* HfZrBiSb, (11-20) film, thickness ~10 Å, As replacing the outermost Bi atoms: DFT (PBEsol) mean nearest-neighbor separation 2.757 Å, geometric thickness (center to center of the outermost atoms) 8.716 Å, separation between a replacement atom and the closest atom in the rest of the thin film 2.652 Å
* Ir3Co (space group Imm2, no. 44), (100) facet, t_film = 6.7 Å: DFT (PBEsol) mean nearest-neighbor separation 2.523 Å, distance between the top and bottom atomic planes of the slab 5.162 Å, separation of the closest pair of atoms 2.422 Å
* Cd2SnGeAs4 (space group I-4, no. 82), (100) facet, t_film = 12.0 Å: r2SCAN meta-GGA mean nearest-neighbor separation 2.520 Å, distance between the top and bottom atomic planes of the slab 12.12 Å, separation of the closest pair of atoms 2.429 Å
* Ta4FeRh, (101) film, thickness ~8 Å, Co replacing the outermost Fe atoms: DFT (PBEsol) mean nearest-neighbor separation 2.487 Å, geometric thickness (center to center of the outermost atoms) 6.251 Å, separation between a replacement atom and the closest atom in the rest of the thin film 2.409 Å
* CuBiO3 (space group Pnma, no. 62), (100) facet, t_film = 6.6 Å: DFT (PBEsol) mean nearest-neighbor separation 1.919 Å, distance between the top and bottom atomic planes of the slab 4.888 Å, separation of the closest pair of atoms 1.815 Å
* La3Ag2Zn (space group P4/mmm, no. 123), (110) facet, t_film = 10.6 Å: r2SCAN meta-GGA mean nearest-neighbor separation 3.141 Å, distance between the top and bottom atomic planes of the slab 8.194 Å, separation of the closest pair of atoms 3.112 Å
* Ga2SSeTe (space group Cc, no. 9), (010) facet, t_film = 6.9 Å: r2SCAN meta-GGA mean nearest-neighbor separation 2.341 Å, distance between the top and bottom atomic planes of the slab 6.929 Å, separation of the closest pair of atoms 2.096 Å
* Ba2Ag2Sn, (010) film, roughly 13 angstroms thick, using the ordered phase's crystallographic axes, outermost silver atoms replaced by gold: DFT (PBEsol) mean nearest-neighbor separation 3.003 Å, geometric thickness (center to center of the outermost atoms) 11.29 Å, separation between a replacement atom and the closest atom in the rest of the thin film 2.781 Å
* CuPd6AuSn4 (space group P-3m1, no. 164), (10-10) facet, t_film = 3.9 Å: r2SCAN meta-GGA mean nearest-neighbor separation 2.623 Å, distance between the top and bottom atomic planes of the slab 2.925 Å, separation of the closest pair of atoms 2.564 Å
* Zn3Se2Te (space group I-4m2, no. 119), (100) facet, t_film = 8.2 Å: HSE06 hybrid DFT mean nearest-neighbor separation 2.455 Å, distance between the top and bottom atomic planes of the slab 6.660 Å, separation of the closest pair of atoms 2.405 Å
* MgIn2Se4 (space group I-42m), (101) surface, 20.7 Å film: HSE06 hybrid DFT mean nearest-neighbor separation 2.559 Å, distance between the top and bottom atomic planes of the slab 19.87 Å, separation of the closest pair of atoms 2.451 Å
* Ba2MgP2 (space group Cmc21), (100) surface, 6.6 Å film: HSE06 hybrid DFT mean nearest-neighbor separation 2.760 Å, distance between the top and bottom atomic planes of the slab 4.589 Å, separation of the closest pair of atoms 2.454 Å
* YInV2O8 (space group I-4m2), (100) surface, 7.0 Å film: HSE06 hybrid DFT mean nearest-neighbor separation 1.777 Å, distance between the top and bottom atomic planes of the slab 5.976 Å, separation of the closest pair of atoms 1.620 Å
* V5Ir (space group Cmmm), (010) surface, 12.5 Å film: r2SCAN meta-GGA mean nearest-neighbor separation 2.513 Å, distance between the top and bottom atomic planes of the slab 10.43 Å, separation of the closest pair of atoms 2.478 Å
* BaHfSe3 (space group Cmcm), (001) surface, 10.4 Å film: HSE06 hybrid DFT mean nearest-neighbor separation 2.705 Å, distance between the top and bottom atomic planes of the slab 8.718 Å, separation of the closest pair of atoms 2.514 Å
* NiAgIn2 (space group Imm2, no. 44), (100) facet, t_film = 8.8 Å: r2SCAN meta-GGA mean nearest-neighbor separation 2.598 Å, distance between the top and bottom atomic planes of the slab 6.623 Å, separation of the closest pair of atoms 2.327 Å